Simulation summary

| formula | space group | theory | remark | direct-transition absorption onset at α = 1 × 10⁴ cm⁻¹ [eV] | calculated energy difference ΔE (absorption onset minus band gap) [eV] | direct-transition absorption onset at α = 10 × 10⁴ cm⁻¹ [eV] | direct-transition absorption coefficient α(589 nm) [per μm] | theoretical maximum power conversion efficiency of a 0.5 μm thick solar cell from direct absorption [%] |
|---|---|---|---|---|---|---|---|---|
| F17La5Sr | No. 8 | r2SCAN shifted to the HSE06 gap | - | 9.01 | 0.13 | 9.21 | 0.00 | 0.0 |
| AlMnS7Sm3 | No. 173 | r2SCAN shifted to the HSE06 gap | 4f levels left out | 2.96 | 0.12 | 3.51 | 0.00 | 4.9 |
| F5O2Sn | No. 5 | r2SCAN+rVV10 shifted to the HSE06 gap | - | 2.87 | 0.01 | 2.92 | 0.00 | 4.5 |
| Cl2FLa2N | No. 72 | r2SCAN shifted to the HSE06 gap | - | 4.60 | 0.86 | 4.95 | 0.00 | 0.0 |
| ClF6Na | No. 12 | r2SCAN shifted to the HSE06 gap | - | 4.68 | 0.09 | 4.70 | 0.00 | 0.0 |
| CsN7P4 | No. 62 | r2SCAN shifted to the HSE06 gap | - | 5.41 | 0.19 | 6.22 | 0.00 | 0.0 |
| O12P4Sn | No. 60 | r2SCAN shifted to the HSE06 gap | - | 6.01 | 0.32 | 7.52 | 0.00 | 0.0 |
| Cs2HgO4Pb | No. 5 | r2SCAN shifted to the HSE06 gap | - | 2.77 | 0.15 | 3.36 | 0.00 | 6.9 |
| Cs3NdO6Sb2 | No. 164 | r2SCAN shifted to the HSE06 gap | 4f levels left out | 3.95 | 0.01 | 4.29 | 0.00 | 0.0 |
| K3H5P4O14 | C2/c | r2SCAN shifted to the HSE06 gap | - | 8.06 | 0.70 | 9.25 | 0.00 | 0.0 |
| C16H8F4N2 | No. 15 | r2SCAN+rVV10 shifted to the HSE06 gap | - | 4.17 | 0.04 | 4.34 | 0.00 | 0.0 |
| Bi3Br2LiO4 | No. 38 | r2SCAN shifted to the HSE06 gap+SOC | - | 3.52 | 0.72 | 3.77 | 0.00 | 1.0 |
| I6MgV2 | No. 12 | r2SCAN+U+rVV10 shifted to the HSE06 gap | - | 3.76 | 0.03 | 4.80 | 0.00 | 0.3 |
| Br6K2ScTl | No. 146 | r2SCAN+rVV10 shifted to the HSE06 gap | - | 4.07 | 0.09 | 4.11 | 0.00 | 0.0 |
| C2H5N11O2 | No. 2 | r2SCAN+rVV10 shifted to the HSE06 gap | - | 3.30 | 0.01 | 4.83 | 0.00 | 1.5 |
| C15H16ClN3O4 | No. 2 | r2SCAN+rVV10 shifted to the HSE06 gap | - | 3.59 | 0.02 | 3.74 | 0.00 | 0.9 |
| CeCl5Li | No. 15 | r2SCAN+rVV10 shifted to the HSE06 gap | - | 2.97 | 0.04 | 3.15 | 0.00 | 5.0 |
| C8H9NO6 | Pc | r2SCAN+rVV10 shifted to the HSE06 gap | - | 4.06 | 0.00 | 4.12 | 0.00 | 0.0 |
| F5PbTi | No. 15 | r2SCAN+U shifted to the HSE06 gap | - | 4.28 | 0.78 | 7.32 | 0.00 | 0.1 |
| SrScO(BO3) | Pnma | r2SCAN shifted to the HSE06 gap | - | 6.27 | 0.33 | 6.53 | 0.00 | 0.0 |
| F6FeZr | No. 2 | r2SCAN+U shifted to the HSE06 gap | - | 4.27 | 0.35 | 4.39 | 0.00 | 0.0 |
| F8K3Mo | No. 15 | r2SCAN+U shifted to the HSE06 gap | - | 6.09 | 2.35 | 6.92 | 0.00 | 0.0 |
| BeH3Li | No. 2 | r2SCAN shifted to the HSE06 gap | - | 6.22 | 0.20 | 6.38 | 0.00 | 0.0 |
| La2O2Te | No. 139 | r2SCAN shifted to the HSE06 gap+SOC | - | 2.81 | 0.22 | 3.18 | 0.00 | 6.1 |